Simulation summary

Within PET-OMat-S (machine-learned potential), Ir-site Zn in A15 Cr$_3$Ir (1/8 substitution) is found to have a substitutional energy of 1.2 eV. a rhombohedral Cu$_2$Mg$_4$Zn(0001) slab in R$\bar{3}$m (film thickness 21.1 Å) was studied in r2SCAN, where its electronic density of states near the Fermi level (within about 0.2 eV) equals 0.325 states/eV per atom. Within PBEsol, a (110) thin film of GeMnRhTi (approximately 13 Å thick, with Sn on the outermost Ge sites) is found to have an electronic density of states near the Fermi level (within about 0.2 eV) of 0.558 states/eV per atom, an electron spin polarization in an energy window around E$_F$ of -35.99 % and a maximum spin magnetic moment on a single atom of 2.582 μB. Within HSE06, a tetragonal AlRu$_4$Ti$_5$(110) slab in P4/mmm (film thickness 6.5 Å) is found to have an electronic density of states near the Fermi level (within about 0.2 eV) of 0.542 states/eV per atom. Within r2SCAN, the (10-10) surface of Cs5CuAs2 in R-3m (5.3 Å film) is found to have a work function of 1.5 eV. Within r2SCAN+SOC, the (100) surface of MgHf2In3 in Cmmm (8.3 Å film) is found to have an electronic density of states near the Fermi level (within about 0.2 eV) of 0.570 states/eV per atom. a tetragonal IrSi$_3$Y(100) slab in I4mm (film thickness 6.2 Å) was studied in r2SCAN, where its calculated bandgap equals 0.0 eV. The (311) surface of NbRh3 in Pm-3m (3.5 Å film) was studied in PET-OMat-S (machine-learned potential), where its surface energy γ equals 2.6 J/m². Within PBEsol, tetragonal Ag$_2$La$_3$Zn in P4/mmm (remark: without LO-TO splitting) is found to have a maximum zone-center phonon frequency (no LO-TO splitting) of 122 1/cm. Within TM, a monoclinic BiO$_4$Ta(010) slab in Cm (film thickness 3.9 Å) is found to have an E$_{vac}$ − E$_{CBM}$ of 3.2 eV. Within r2SCAN, orthorhombic O$_4$TiW in Pmc2$_1$ is found to have an electronic density of states near the Fermi level (within about 0.4 eV) of 0.467 states/eV per atom. Within r2SCAN, the (100) surface of TaB2 in I41/amd (9.5 Å film) is found to have an average distance from each atom to its closest neighbor of 1.974 Å, a geometric slab thickness excluding atomic radii of 8.058 Å and a smallest interatomic separation of 1.758 Å.